DFT results

According to r2SCAN+rVV10, a Cl atom (in Cl3Hf; bonded to Hf; one of 3 alike) of the adsorbed product of the step O-H* + HfCl4 → O-HfCl3* + HCl on OH- and NH-covered beta-phase Si3N4(0001) (6.0 and 6.0 per nm², respectively) (coverage 0.67 per nm²) (remark: the surface is metastable, as it has a lower form; the product may have lower forms) has a bonded Cl–Hf distance of 2.32 Å and a Δz above the uppermost heavy atom of the adsorbate-free surface of 2.7 Å.